First-principles data

Compound & Space group & Case & Theory & Remark & Relative energy vs. the R3 ordering with 25% heteroatomic pairs [meV atom⁻¹] \\
\hline
rhombohedral Mg$_{2}$GeSiO$_{6}$ & R3, #146 & R3 ordered phase, 12% dissimilar pairs & PBE+D3 & doubtful: it includes the strain energy of another functional's geometry & 126.3 \\